First-principles data

Task: estimate the r²SCAN result for Bi₅Mn₇O₁₈ (No. 2).
Answer: energy gain of the lowest magnetic state found (collinear or noncollinear) over the trial's own order 3.8 meV per magnetic atom, energy gain of noncollinear order at fixed geometry 1.6 meV per magnetic atom, E(lowest collinear) − E(noncollinear) 3.8 meV per magnetic atom and EFM − E_min (minimum over collinear and non-collinear orders) 26 meV per magnetic atom

Q: What does r2SCAN+U give for hexagonal FeInO3 (P63/mmc)?
A: The energy gain of the lowest magnetic state found (collinear or noncollinear) over the trial's own order is 12.1 meV per magnetic atom, the energy gain of noncollinear order at fixed geometry is 16.2 meV per magnetic atom, the spin-spin angle θij of the nearest noncollinear pair is 120 °, the E(lowest collinear) − E(noncollinear) is 12.1 meV per magnetic atom, the noncoplanar stabilization energy relative to the most stable coplanar or collinear spin configuration is 0.0 meV per magnetic atom and the EFM − E_min (minimum over collinear and non-collinear orders) is 202 meV per magnetic atom.